First-principles data

## Ag<sub>2</sub>Cr<sub>3</sub>NiSe<sub>8</sub> (space group R-3m)
DFT-r2SCAN results
site moments (Ag): -0.06 μB
site moments (Ni): 0.42 μB
site moments (Cr): 2.86 μB

## ordered NaIn<sub>0.5</sub>Ga<sub>0.5</sub>O<sub>2</sub> (space group P2/m)
DFT-r2SCAN results
mean Bader basin volume (Na): 7.8 Å³
mean Bader basin volume (In): 11.5 Å³
mean Bader basin volume (Ga): 7.6 Å³
mean Bader basin volume (O): 14.0 Å³